[HSE06] alpha-quartz silica, oxygen-sulfur pair (O(i)–S(O)), charge -1, spin 1/2, about C1 symmetry, nucleus: S with 1 Si at 2.09 Å and 1 O at 2.40 Å, part of the defect and with the most spin (remark: this charge is never the stable one; the isotropic part lacks core polarization): smallest-magnitude principal value of the ³³S hyperfine tensor = -67.9 MHz, principal component of A(³³S) with the second-largest magnitude = -68.9 MHz, ³³S A-tensor eigenvalue with the largest absolute value = 161 MHz
[HSE06] monoclinic hafnium oxide, sulfur-sulfur pair (S(O)–S(O)), charge -1, spin 1/2, on the O site with 3 Hf at a mean 2.08 Å and the O site with 3 Hf at a mean 2.08 Å, about C1 symmetry, nucleus: S with 4 Hf at 2.43 to 2.89 Å and 4 O at 2.65 to 2.74 Å, part of the defect, 2.45 Å from the atom with the most spin (remark: the isotropic part lacks core polarization): smallest-magnitude principal value of the ³³S hyperfine tensor = -1.00 MHz, principal component of A(³³S) with the second-largest magnitude = -1.54 MHz, ³³S A-tensor eigenvalue with the largest absolute value = -1.80 MHz